Calculated properties

Calculations on the reaction HfCp(OMe)3 → Hf(C5H5)(OMe)2* + OMe* (with one of the surface's OH pulled off it and onto the Hf; HfCp(OMe)3 = (cyclopentadienyl)trimethoxohafnium) on hydroxylated monoclinic ZrO₂(-111) facet bearing 4.5 bridging OH groups per square nanometer (1.33 nm² surface unit cell, gas-phase pressure of 10 Pa) with transition-state theory on rev-vdW-DF2//r2SCAN+rVV10 (remark: this method missed its lab check on sticking probabilities; includes a rearrangement of the surface; the product can fall back, so it assumes a further step that takes 1 s; the product is barely a minimum; with estimated vibrations) yield a log10 of the net rate per site in s⁻¹, ignoring competing reactions (150 °C) of -10.4, a log10 of the net rate per site in s⁻¹, ignoring competing reactions (250 °C) of -8.2, a log10 of the net rate per site in s⁻¹, ignoring competing reactions (350 °C) of -6.7 and a log10 of the net rate per site in s⁻¹, ignoring competing reactions (450 °C) of -5.8. With transition-state theory on HSE06-D3(BJ)//r2SCAN+rVV10, we obtain for the reaction O-H* + HfCp(NMe2)3 → O-Hf(C5H5)(NMe2)2* + HNMe2 (HfCp(NMe2)3 = (cyclopentadienyl)tris(dimethylamido)hafnium) at a full inhibitor layer of HCOOH (bound by HCOOH + OH* → CHO2* + H2O; 4.1 per nm²), less one molecule per cell, on amorphous SiO2 with 4.1 OH per nm² (1.45 nm² cell, gas at 10 Pa) (remark: not checked against measurements; from a constrained structure, not a true saddle; one patch of a glass that a learned potential made; other bonds change too; the slab has a lower form; with estimated vibrations) a log10 of the net rate per site in s⁻¹, ignoring competing reactions (150 °C) of 4.1, a log10 of the net rate per site in s⁻¹, ignoring competing reactions (250 °C) of 4.1 and a log10 of the net rate per site in s⁻¹, ignoring competing reactions (350 °C) of 4.0. Calculations on the reaction Hf(NEtMe)4 → HfC12H32N4(H)* (in which the surface's O-H bond parts, with what it took from the surface in brackets; Hf(NEtMe)4 = tetrakis(ethylmethylamido)hafnium) at a full inhibitor layer of bis(dimethylamino)dimethylsilane (bound by SiMe2(NMe2)2 + H* → SiC4H12N* + C2H7N; 1.7 per nm²) on amorphous HfO₂ surface with an OH density of 6.7 nm⁻² (1.19 nm² surface unit cell, gas-phase pressure of 10 Pa) with transition-state theory on rev-vdW-DF2//r2SCAN+rVV10 (remark: not checked against measurements; a product has no bond to the surface, and might desorb; one patch of a glass that a learned potential made; the product can fall back, so it assumes a further step that takes 1 s; with estimated vibrations) yield a log10 of the net rate per site in s⁻¹, ignoring competing reactions (150 °C) of -15.0, a log10 of the net rate per site in s⁻¹, ignoring competing reactions (250 °C) of -16.0 and a log10 of the net rate per site in s⁻¹, ignoring competing reactions (350 °C) of -16.7. With transition-state theory on optB88-vdW//r2SCAN+rVV10, we obtain for the reaction [C6H6N]* + Ru(tmm)(CO)3 → [C6H6N]Ru(tmm)(CO)2* + CO (Ru(tmm)(CO)3 = tricarbonyl(trimethylenemethane)ruthenium) at a full inhibitor layer of aniline (bound by aniline → C6H6N* + ½ H2; 4.5 per nm²), less one molecule per cell, on bare TiN(100) (1.78 nm² cell, gas at 10 Pa) (remark: not checked against measurements; an unconfirmed saddle; with estimated vibrations) a log10 of the net rate per site in s⁻¹, ignoring competing reactions (150 °C) of -22.6, a log10 of the net rate per site in s⁻¹, ignoring competing reactions (250 °C) of -18.7 and a log10 of the net rate per site in s⁻¹, ignoring competing reactions (350 °C) of -16.1. With transition-state theory on optB88-vdW//r2SCAN+rVV10, we obtain for the reaction Hacac → acac* + H* (by O-H scission; Hacac = acetylacetone (enol)) on Cu₂O(100) with a bridging OH density of 5.6 nm⁻², as a model of the native oxide on Cu (1.43 nm² surface unit cell, gas-phase pressure of 10 Pa) (remark: r2SCAN+rVV10 missed its lab check on sticking probabilities; the product can fall back, so it assumes a further step that takes 1 s; with estimated vibrations) a log10 of the net rate per site in s⁻¹, ignoring competing reactions (150 °C) of -3.2, a log10 of the net rate per site in s⁻¹, ignoring competing reactions (250 °C) of -5.2, a log10 of the net rate per site in s⁻¹, ignoring competing reactions (350 °C) of -6.5 and a log10 of the net rate per site in s⁻¹, ignoring competing reactions (450 °C) of -7.5. Calculations on the reaction [S]* + Ta(NMe2)5 → NMe2* + [S]Ta(NMe2)4 (Ta(NMe2)5 = pentakis(dimethylamido)tantalum) at a full inhibitor layer of butanethiol (bound by BuSH → C4H9* + S* + ½ H2; 2.7 per nm²) on pristine W(110) (1.48 nm² surface unit cell, gas-phase pressure of 10 Pa) with transition-state theory on r2SCAN+rVV10 (remark: not checked against measurements; with estimated vibrations) yield a log10 of the net rate per site in s⁻¹, ignoring competing reactions (150 °C) of -38.2, a log10 of the net rate per site in s⁻¹, ignoring competing reactions (250 °C) of -30.5 and a log10 of the net rate per site in s⁻¹, ignoring competing reactions (350 °C) of -25.2. With transition-state theory on optB88-vdW//r2SCAN+rVV10, we obtain for the reaction Ru(dmbd)(CO)3 → Ru(dmbd)(CO)2* + CO* (Ru(dmbd)(CO)3 = tricarbonyl(2,3-dimethylbutadiene)ruthenium) at a full inhibitor layer of ethanol (bound by EtOH → C2H5O* + ½ H2; 5.7 per nm²) on pristine Ru(0001) (1.57 nm² surface unit cell, gas-phase pressure of 10 Pa) (remark: not checked against measurements; from a constrained structure, not a true saddle; the inhibitors move aside, over an unknown barrier; the top may be a constrained point on the way into the layer; with estimated vibrations) a log10 of the net rate per site in s⁻¹, ignoring competing reactions (150 °C) of -11.4, a log10 of the net rate per site in s⁻¹, ignoring competing reactions (250 °C) of -10.0 and a log10 of the net rate per site in s⁻¹, ignoring competing reactions (350 °C) of -10.7. Calculations on the reaction N-H* + SnCl4 → N-SnCl3* + HCl on amorphous Si₃N₄ film surface with NH₂ and NH site densities of 4.3 and 4.3 nm⁻², respectively (1.16 nm² surface unit cell, gas-phase pressure of 10 Pa) with transition-state theory on r2SCAN+rVV10 (remark: this method missed its lab check on sticking probabilities; its edge-sharing tetrahedra may be unusually reactive; one patch of a glass that a learned potential made; the saddle may be that of another motion; the slab has a lower form) yield a log10 of the net rate per site in s⁻¹, ignoring competing reactions (150 °C) of 3.5, a log10 of the net rate per site in s⁻¹, ignoring competing reactions (250 °C) of 4.1, a log10 of the net rate per site in s⁻¹, ignoring competing reactions (350 °C) of 4.1 and a log10 of the net rate per site in s⁻¹, ignoring competing reactions (450 °C) of 4.0. With transition-state theory on rev-vdW-DF2//r2SCAN+rVV10, we obtain for the reaction Si(nBu)(OH)3 → Si(nBu)(OH)2* + OH* (Si(nBu)(OH)3 = butyltrihydroxysilane) on bare Mo(110) (1.12 nm² cell, gas at 10 Pa) (remark: this method missed its lab check on sticking probabilities; the product can fall back, so it assumes a further step that takes 1 s) a log10 of the net rate per site in s⁻¹, ignoring competing reactions (150 °C) of 4.3, a log10 of the net rate per site in s⁻¹, ignoring competing reactions (250 °C) of 4.3, a log10 of the net rate per site in s⁻¹, ignoring competing reactions (350 °C) of 2.6 and a log10 of the net rate per site in s⁻¹, ignoring competing reactions (450 °C) of 0.1. Calculations on the reaction O-H* + MoO2Cl2 → O-MoO2Cl* + HCl at a full inhibitor layer of 3-hexyne (bound by hexyne + H* → C6H11*; 2.7 per nm²), less one molecule per cell, on amorphous TiO2 with 4.1 OH per nm² (1.46 nm² cell, gas at 10 Pa) with transition-state theory on optB88-vdW//r2SCAN+rVV10 (remark: not checked against measurements; an unconfirmed saddle; one patch of a glass that a learned potential made; the separated products may be too high; with estimated vibrations) yield a log10 of the net rate per site in s⁻¹, ignoring competing reactions (250 °C) of 4.2, a log10 of the net rate per site in s⁻¹, ignoring competing reactions (400 °C) of 4.1 and a log10 of the net rate per site in s⁻¹, ignoring competing reactions (550 °C) of 4.0. Calculations on the reaction O-H* + SiMe2(nOct)(NMe2) → O-SiMe2(nOct)* + HNMe2 (SiMe2(nOct)(NMe2) = (dimethylamino)dimethyl(octyl)silane) on amorphous Al₂O₃ surface with an OH density of 7.2 nm⁻² (2.22 nm² surface unit cell, gas-phase pressure of 10 Pa) with transition-state theory on optB88-vdW//r2SCAN+rVV10 (remark: r2SCAN+rVV10 missed its lab check on sticking probabilities; a lower path may exist; crowded by its periodic images; one patch of a glass that a learned potential made; the slab has a lower form) yield a log10 of the net rate per site in s⁻¹, ignoring competing reactions (150 °C) of -1.5, a log10 of the net rate per site in s⁻¹, ignoring competing reactions (250 °C) of 0.6, a log10 of the net rate per site in s⁻¹, ignoring competing reactions (350 °C) of -0.4 and a log10 of the net rate per site in s⁻¹, ignoring competing reactions (450 °C) of -1.1.